Simulation summary

Compound  System  Method  Remark  Result
SiO$_2$ film on the Si(111) substrate  Si atom (bonded to 1 H at 1.47 Å and 3 O at 1.63 to 1.65 Å; 1.6 Å from the defect's centre; 2.6 Å into the amorphous SiO2 from the interface) at an O dangling bond (backed by one Si) (charge +1; 4.2 Å into the amorphous SiO2 from the interface) in a stack  HSE06 ΔSCF  atoms' shifts narrowly missed their lab check; one small model of the interface; atoms move off their sites; the defect has rebonded away from its first site; the frozen core made Si's shifts 12% too large in test molecules; includes this model's interface dipole; not converged with the cell's size  ΔBE(Si 2p) vs. the interior mean of defect-free Si 3.76 eV
4H-SiC substrate with its polar faces covered by nitrided SiO$_2$  Si atom (bonded to 1 H at 1.48 Å and 3 C at 1.87 to 1.90 Å; bonded to the added H; 0.7 Å into the 4H-SiC from the interface at the Si face (0001) of 4H-SiC) at an O vacancy with added 2 H (charge 0; 1.3 Å into the amorphous SiO2 from the interface at the Si face (0001) of 4H-SiC) in a stack  PBEsol ΔSCF on HSE06 geometries  atoms' shifts narrowly missed their lab check; one small model of the interface; the frozen core made Si's shifts 12% too large in test molecules  Si 2p chemical shift relative to the same atom in the absence of the defect -0.56 eV; Si 2p core-level shift in the initial-state approximation, with respect to the same atom in the absence of the defect -0.47 eV; ΔE$_B$^final(Si 2p), screening term only, vs. the same atom without the defect -0.09 eV
SiO$_2$ on the (001) surface of Si$_{0.75}$Ge$_{0.25}$ constrained in plane to the silicon lattice  Si atom (bonded to 3 Si at 2.35 to 2.43 Å; 2.0 Å from the defect's centre; 6.6 Å into the Si0.75Ge0.25 from the interface) at a Ge vacancy (charge -1; spin moment 1 μB; 7.7 Å into the Si0.75Ge0.25 from the interface) in a stack  PBEsol ΔSCF on HSE06 geometries  atoms' shifts narrowly missed their lab check; one small model of the interface; the alloy is an ordered stand-in; the mean of any spin-split line; the frozen core made Si's shifts 12% too large in test molecules  Si 2p chemical shift relative to the same atom in the absence of the defect -0.54 eV